First-principles data

DFT-PBEsol predicts that tetragonal CdSnSeTe in P4/mmm, No. 123 has a density of states N(E) averaged over approximately E_F ± 0.2 eV of 0.234 states/eV per atom and a mean magnitude of the group velocity on the Fermi surface of 6.393 10⁵ m/s.

r2SCAN+rVV10 predicts that BaK2S2 in P-3m1 (+1% uniaxial strain along [11-20], other dimensions held) (remark: doubtful) has a hole effective mass (harmonic mean over directions) of 2.567 m₀.

PET-OMat-S (machine-learned potential) predicts that tetragonal Fe2CoPd2 in I4mm, No. 107 has a G_VRH of 49.27 GPa, a Hill Young's modulus E_H of 133.7 GPa, an elastic constant C11 of 231.0 GPa, an elastic constant C12 of 72.82 GPa, an elastic constant C13 of 156.4 GPa and an elastic constant C33 of 202.6 GPa.

DFT-PBEsol predicts that beta-NaS ((0001) biaxial strain, ε = -0.5%) has a calculated minimum direct energy gap of 1.201 eV.

PET-OMat-S (machine-learned potential) predicts that GaAlPBi in P1 has a volume of 26.7 Å^3/atom.

DFT-PBE gives MnP-type FeAs in Pnma (+1.2% shear strain between [001] and [100]) an avg. NN distance r_NN of 2.336 Å, a minimum first-shell distance around As of 2.326 Å and a first-shell As bond distance (max.) of 2.512 Å.

rigid-ion Morse (force field) gives orthorhombic TiSiO4 in Cmmm, No. 65 ((010) biaxial strain, ε = -1.5%) (remark: without LO-TO splitting) a highest optical phonon frequency at Γ of 981 1/cm.

GW (G0W0 from PBE) gives trigonal Mg2ZnO3 in P-3m1, No. 164 (+1% uniaxial deformation along [0001]) a calculated minimum direct energy gap of 4.859 eV.

Tersoff (force field) gives hexagonal ordered Si0.5Ge0.5 in P-6m2, No. 187 an elastic constant C44 of 49.70 GPa, a Voigt-Reuss-Hill Poisson ratio ν_VRH of 0.235, an empirical Vickers hardness estimate of 8.383 GPa, an aggregate compressional wave velocity V_P of 6.384 km/s, a polycrystalline shear wave velocity of 3.759 km/s and an elastic Debye temperature θ_D of 447.5 K.

DFT-PBE predicts that orthorhombic HfTa3 in Cmmm, No. 65 (uniaxial ε_[001] = +3%, ε_⊥ = 0) has a density of states N(E) averaged over approximately E_F ± 0.2 eV of 1.525 states/eV per atom.

DFT (LDA) predicts that Mg4SnGeSi2O12 in P1 (+2% biaxial strain in the (100) plane, other dimensions held) has a CBM effective mass of 0.46 m₀.

DFT-PBE gives Ru2RhNi in P3m1 a volume of 13.3 Å^3/atom.